crystal & system & method & remark & Fermi level, counted upwards from the conduction band minimum, at which the ion takes two electrons and parts into a neutral O vacancy and a distant ion (charge +1) [eV] \\
\hline
fluorine incorporated in place of oxygen in an amorphous oxide of In, Ga and Zn in the atomic ratio 2:1:1 & 3-fold O site, pre-defect distances 1.83/1.84 Å to Ga and 2.03 Å to Zn & DD-PBE0 & a learned potential made the glass; not checked against measurements; one site in one model & 0.20 \\
F on O's site in amorphous In-Ga-Zn oxide (In:Ga:Zn = 5:1:3) & at an O site originally bonded to Ga at 1.79 Å, Zn at 1.88 Å, In at 2.10 Å & HSE06 (relaxed in HSE06) & a learned potential made the glass; not checked against measurements; one site in one model & 0.64 \\
F on O's site in amorphous In-Zn oxide (In:Zn = 1:1) & at an O site originally bonded to Zn at 1.96 Å, In at 2.02 Å, In at 2.14 Å & HSE & a learned potential made the glass; not checked against measurements; one site in one model & 0.79 \\
low-density amorphous InGaZnO$_{4}$ (5.24 g/cm³) with one O atom replaced by Cl & mean value over the sites & DD-PBE0 & a learned potential made the glass; not checked against measurements & -0.05 \\
substitutional F on the O site in amorphous Ga-Zn-O (Ga:Zn = 5:1) & 3-fold O site, pre-defect distances 1.84/1.86 Å to Ga and 2.03 Å to Zn & HISS & a learned potential made the glass; not checked against measurements; one site in one model; it settled at another place or with other bonds & -0.43 \\
substitutional Cl on the O site in amorphous In-Ga-O (In:Ga = 2:1) & 4-fold O site, pre-defect distances 1.87/1.89 Å to Ga and 2.41/2.47 Å to In & HSE06 (relaxed in HSE06) & a learned potential made the glass; not checked against measurements; one site in one model; includes a lasting rearrangement of the glass & 0.80 \\
chlorine incorporated in place of oxygen in an amorphous oxide of In, Ga and Zn in the atomic ratio 3:2:1 & parent site O, CN = 3: Ga (1.82 Å), Zn (1.88 Å), In (2.14 Å) & HISS & a learned potential made the glass; not checked against measurements; one site in one model & 0.35 \\
fluorine incorporated in place of oxygen in an amorphous oxide of In, Ga and Zn in the atomic ratio 2:1:3 & 3-fold O site, pre-defect distances 1.88/1.92 Å to Zn and 2.04 Å to In & HSE06 (relaxed in HSE06) & a learned potential made the glass; not checked against measurements; one site in one model; includes a lasting rearrangement of the glass & 0.70 \\
fluorine incorporated in place of oxygen in an amorphous oxide of In, Ga and Zn in the atomic ratio 2:1:2 & 3-fold O site, pre-defect distances 1.82/1.85 Å to Ga and 1.98 Å to Zn & HISS & a learned potential made the glass; not checked against measurements; one site in one model & 0.53 \\
substitutional Cl on the O site in amorphous In-Zn-O (In:Zn = 1:5) & O site, d(O–Zn) = 1.94, 1.94, 2.03, 2.14 Å in the pristine structure & DD-PBE0 & a learned potential made the glass; not checked against measurements; one site in one model; includes a lasting rearrangement of the glass & 0.91 \\
F_O defect in amorphous In$_{2}$O$_{3}$ & O site, d(O–In) = 2.09, 2.14, 2.21, 2.27 Å in the pristine structure & HSE & a learned potential made the glass; not checked against measurements; one site in one model & 0.86 \\
F on O's site in amorphous Ga-Zn oxide (Ga:Zn = 1:5) & at an O site originally bonded to Ga at 1.84 Å, Zn at 1.96 Å, Zn at 2.06 Å, Zn at 2.15 Å & r²SCAN & a learned potential made the glass; not checked against measurements; one site in one model & 0.24 \\
substitutional F on the O site in amorphous In-Ga-O (In:Ga = 1:5) & 3-fold O site, pre-defect distances 1.83/1.85 Å to Ga and 2.13 Å to In & DD-PBE0 & a learned potential made the glass; not checked against measurements; one site in one model & -0.17 \\
F on O's site in amorphous Ga-Zn oxide (Ga:Zn = 1:2) & at an O site originally bonded to Ga at 1.87 Å, Zn at 1.99 Å, Zn at 2.20 Å, Zn at 2.21 Å & HSE06 (relaxed in HSE06) & a learned potential made the glass; not checked against measurements; one site in one model & 0.00 \\
F on O's site in amorphous In-Ga oxide (In:Ga = 1:2) & at an O site originally bonded to Ga at 1.88 Å, Ga at 1.91 Å, Ga at 1.95 Å & HISS & a learned potential made the glass; not checked against measurements; one site in one model & 0.47 \\
fluorine incorporated in place of oxygen in an amorphous oxide of In, Ga and Zn in the atomic ratio 1:1:2 & mean value over the sites & DD-PBE0 & a learned potential made the glass; not checked against measurements & -0.10 \\
substitutional F on the O site in amorphous In-Zn-O (In:Zn = 1:2) & at an O site originally bonded to Zn at 1.95 Å, In at 2.15 Å, In at 2.23 Å, Zn at 2.46 Å, In at 2.48 Å & HISS & a learned potential made the glass; not checked against measurements; one site in one model & 1.01 \\
F on O's site in amorphous In-Ga-Zn oxide (In:Ga:Zn = 5:1:6) & mean over sites & r²SCAN & a learned potential made the glass; not checked against measurements; some of the neutral vacancies are shallow in r2SCAN, and may ionise in a larger cell & 0.80 \\
F on O's site in amorphous In-Ga-Zn oxide (In:Ga:Zn = 1:2:1) & at an O site originally bonded to Ga at 1.85 Å, Zn at 1.94 Å, In at 2.27 Å & HSE06 (relaxed in HSE06) & a learned potential made the glass; not checked against measurements; one site in one model & 0.41 \\
substitutional F on the O site in amorphous In-Zn-O (In:Zn = 1:3) & O site originally coordinated by three In (2.08, 2.11, 2.35 Å) and one Zn (2.15 Å) & HSE & a learned potential made the glass; not checked against measurements; one site in one model & 0.58 \\
fluorine incorporated in place of oxygen in an amorphous oxide of In, Ga and Zn in the atomic ratio 1:3:2 & Ga–O bond distances of 1.85, 1.87 and 1.89 Å at this oxygen site before the defect is introduced & HISS & a learned potential made the glass; not checked against measurements; one site in one model & -0.13 \\
chlorine incorporated in place of oxygen in an amorphous oxide of In, Ga and Zn in the atomic ratio 1:4:1 & O site, d(O–Ga) = 1.85, 1.90, 2.13 Å and d(O–Zn) = 2.20 Å in the defect-free cell & DD-PBE0 & a learned potential made the glass; not checked against measurements; one site in one model & -0.43 \\
fluorine incorporated in place of oxygen in an amorphous oxide of In, Ga and Zn in the atomic ratio 3:1:2 & O site with Ga–O = 1.95 Å and In–O = 2.08, 2.19, 2.27 Å before defect formation & r²SCAN & a learned potential made the glass; not checked against measurements; one site in one model & 0.23 \\
chlorine incorporated in place of oxygen in an amorphous oxide of In, Ga and Zn in the atomic ratio 4:1:1 & O site with Zn–O = 1.96 Å and In–O = 2.09, 2.14, 2.20 Å before defect formation & HSE & a learned potential made the glass; not checked against measurements; one site in one model; includes a lasting rearrangement of the glass & 0.77 \\